1. the gas-phase dissociative electron attachment e⁻ + SbHF → SbH⁻ + F: CCSD(T)//ωB97X-D3(BJ) (remark: not checked against measurements) thermochemical threshold energy at 0 K 2.97 eV
2. gas-phase dissociative electron attachment e⁻ + RuEt(CO)2 → Ru(CO)2 + C2H5⁻: CCSD(T)//ωB97X-D3(BJ) (remark: not checked against measurements) thermochemical threshold energy at 0 K 2.71 eV
3. titanium(III) nitride (TiN) (space group Fm3̄m, No. 225), B_N at the unstable stacking fault along the 1/2[11̄0] slip path on (110): DFT (r2SCAN) (remark: not checked against measurements) segregation energy (on the site nearest the fault plane, negative if bound) 0.641 eV, segregation energy (on the lowest site near the fault, negative if bound) -0.105 eV
4. β-Si3N4 (space group P63/m), Si on N's site, on the N site with 3 Si neighbours at a mean 1.74 Å, net spin 1 μB at charge 0 and 0 μB at charge -1, in a metastable form at charge 0: DFT (r2SCAN) (remark: one charge is never the lowest (negative U); this method missed its lab check) transition level above valence band (0/-1) 1.89 eV, transition level below conduction band (0/-1) 3.10 eV
5. single Cu adatom at a B-type step on Cu(111) with Al in every other edge site: DFT (PBEsol) (remark: the added element's arrangement is assumed) energy at the step's foot relative to the terrace -0.689 eV
6. interstitial H in non-crystalline In-Zn oxide of metal ratio In:Zn = 1:5, charge state q = -1, hydroxyl with r(O–Zn) = 2.07, 2.10 Å, r(O–In) = 2.20 Å and r(H···O) = 1.91 Å to the next O: DFT (r2SCAN) (remark: a learned potential made the glass; this method's wavenumbers just missed their lab check) harmonic O-H stretch wavenumber 3404 cm-1, O-H bond length 0.982 Å, Bader charge of H 0.60 e
7. bare W(110) slab, ZrCl4 adsorbed on a full inhibitor layer of (dimethylamino)trimethylsilane (bound by SiMe3(NMe2) → SiC5H14N* + ½ H2; 2.0 per nm²), less one molecule per cell,, 10 Pa gas pressure, 1.48 nm² cell: transition-state theory on rev-vdW-DF2//r²SCAN+rVV10 (remark: not checked against measurements; with estimated vibrations) log10 of the equilibrium fractional coverage by the intact molecule, ignoring reactions (250 °C) 0.0
8. NF₃ adsorbed on Si-CH₃-terminated a-SiO₂ (4.1 Si-CH₃ nm⁻²), molecular adsorption, coverage 0.69 nm⁻²: rev-vdW-DF2//r²SCAN+rVV10 (remark: not checked against measurements; one small patch, and a learned potential made the glass; at best metastable, as a reacted form is lower in r2SCAN+rVV10) adsorption energy (negative if bound) -0.24 eV
9. elemental silicon (Si), osmium in an interstitial position (Osᵢ), most stable geometry for each charge state: hybrid DFT (HSE06) transition level above the valence band top at a hydrostatic volume change of -1.5% (0/-1) 1.100 eV, transition level above the valence band top at a hydrostatic volume change of +1.5% (0/-1) 1.152 eV
10. O-deficient site (V_O) with added N close to the a-SiO₂/a-InGaZnO₄ interface, 6.4 Å from interface 1 on the amorphous InGaZnO₄ side: HISS (remark: one site in one model; the glass itself may hold the carrier; includes a wider rearrangement of the stack; an unsure charge correction; the same calculation in HSE06 missed its lab check) transition level above valence band of amorphous InGaZnO4 (+4/-1) 2.74 eV
11. hydroxylated tetragonal SrTiO3(001), SrO-ended, with 3.3 OH that bridge two Sr and 3.3 lattice OH per nm², surface O atom (bonded to 2 Ti and 4 Sr; 3.3 Å below the surface's top heavy atom; one of 12 alike): HSE06 ΔSCF on r²SCAN+rVV10 geometries (remark: its lab check passed, but had no case like this; the real surface's full reconstruction is left out; the surface is metastable, as it has a lower form) core-level O 1s binding energy (from the vacuum level, calibrated to one measured line) 532.80 eV, core-level O 1s binding-energy shift (relative to the substrate's own line) 0.30 eV
12. wurtzite GaN (space group P63mc), O on N's site next to a vacancy of Ga, charge -1, spin 1/2, about C1 symmetry, nucleus: Ga with 4 N at 1.92 to 1.95 Å, 1.93 Å from the atom with the most spin: r²SCAN on HSE06 geometries quadrupole coupling eQVzz/h of ⁶⁹Ga -10.0 MHz, net spin on the atom (in its Voronoi cell) -0.004 electrons
13. H transfer from adsorbed Cp to the Al/Ni-terminated NiAl(110) surface to form cyclo[CCHCHCHCH]* and H*: rev-vdW-DF2 (remark: the barrier may be too low, as DFT didn't follow the whole path) C-H distance in the transition state (breaking bond) 1.81 Å, magnitude of the transition state's imaginary frequency (rigid slab) 694 cm-1, net Bader charge on the adsorbate in the transition state -1.17 e, zero-point correction to the forward barrier -0.17 eV
14. a-InGaZnO₄ obtained at a quenching rate of 270 K ps⁻¹, O atom (neighbours Ga at 1.86 Å (which has 4 O), Zn at 1.90 Å (4 O), In at 2.10 Å (4 O); 2.7 Å from the defect) at an O vacancy (charge +1; the missing O was bonded to 2 In and 1 Zn; nearest metals Zn at 1.9 Å, In at 2.2 Å, In at 2.5 Å, Zn at 2.8 Å and Zn at 3.1 Å): DFT (r2SCAN) (remark: a learned potential made the glass; this form is never the stable one in HSE06) net s spin on the atom (in its PAW sphere) 0.007 electrons, net p spin on the atom (in its PAW sphere) 0.055 electrons
15. adsorbed CH₂C on the silicon-terminated (210) surface of HfSi (indexed with b < c < a): rev-vdW-DF2 shortest bond from adsorbate C to surface Si 1.90 Å, shortest bond from adsorbate C to surface Hf 2.21 Å, C-C bond length within the adsorbate 1.38 Å, C-H bond length within the adsorbate 1.10 Å
16. pair of neutral Ag and Pt atoms in vacuum, lowest-energy electronic state found: scalar-relativistic r²SCAN highest occupied orbital energy (0.9 Å apart) -5.97 eV, highest occupied orbital energy (1 Å apart) -5.72 eV, highest occupied orbital energy (1.1 Å apart) -5.03 eV, highest occupied orbital energy (1.2 Å apart) -5.09 eV, highest occupied orbital energy (1.3 Å apart) -4.48 eV, highest occupied orbital energy (1.4 Å apart) -4.45 eV